Within GGA-PBEsol, the band of the O-C stretch of CH3 bonded to O (mixed with the Si-O stretch of O bonded to Hf and Si; 2 modes per cell) at the reacting site after the step O-H* + O-Hf(OMe)3* → (O)2Hf(OMe)2* + MeOH (earlier: Hf(OMe)4 monomer binds at O-H and loses OMe as MeOH) on amorphous SiO2 with 4.1 OH/nm² (cell area 1.5 nm²) (remark: not checked against measurements; one small patch, and a learned potential made the glass; the product may have lower forms; rough, from few k-points) is found to have an integrated IR absorption intensity per cell, summed over both in-plane polarisations of 520 km/mol.